formula, symmetry, method, resistivity ρ at 300 K [μΩ·cm], experiment
B33 ZrAl, -, r²SCAN, 29.8, resistivity = 105 μΩ cm (293 K)
cubic Po1 Te1 Th2, "Fm3̄m, cubic", r²SCAN, 9.3, -
hexagonal Be1 C1 Th1, "P6₃/mmc, hexagonal", r²SCAN, 14.8, -
hexagonal Ca1 Cd1 Pd1, "P6̄2m, hexagonal", r²SCAN, 11.1, -
tetragonal Al5 Pt1, "I4/mcm, tetragonal", r²SCAN, 18.7, -
trigonal Br2 La1 Y1, "P3̄m1, trigonal", GGA-PBEsol, 25.6, -
BaInGa3, I4mm, r²SCAN, 24.9, -
orthorhombic In2 Y1, "Cmmm, orthorhombic", r²SCAN, 24.4, -
hexagonal Cu1 Sb1 Sr1, "P6̄m2, hexagonal", r²SCAN, 62.5, -
trigonal I2 La2 P1, "P3̄m1, trigonal", GGA-PBEsol, 41.6, -
tetragonal In3 Mg1 Na2, "P4/mmm, tetragonal", GGA-PBEsol, 10.5, -
ZrCuSnSb, P4/nmm, GGA-PBEsol, 34.1, -
tetragonal Al1 Re1, "P4/nmm, tetragonal", r²SCAN, 34.4, -
TiFe, Pm-3m, r²SCAN, 6.6, "resistivity = 16.7 μΩ cm (CsCl type, 298 K, residual resistivity ratio 8)"
LiGe, P4/mmm, GGA-PBEsol, 8.2, -
Rb2InSn3O8, R-3m, r²SCAN, 49.9, -